Computed values

Sc2Ru2Si2C (C2/m) was studied in r2SCAN, where its Sc 3d projected DOS at the Fermi level (states/eV per Sc atom) equals 0.71, its Ru 4d projected DOS at the Fermi level (states/eV per Ru atom) equals 0.57, its Si 3p projected DOS at the Fermi level (states/eV per Si atom) equals 0.27 and its C 2p projected DOS at the Fermi level (states/eV per C atom) equals 0.15. Sc6Pt2Ga (Immm) was studied in r2SCAN, where its nearest-neighbour Sc–Pt distance equals 2.60 angstrom and its nearest-neighbour Sc–Ga distance equals 2.89 angstrom. ZrCo4Al (F-43m) was studied in r2SCAN, where its Zr magnetic moment equals -0.34 μ_B and its Co magnetic moment equals 1.59 μ_B. AmIrH6 (R-3m) was studied in HSE06, where its computed Eg equals 0.77 eV.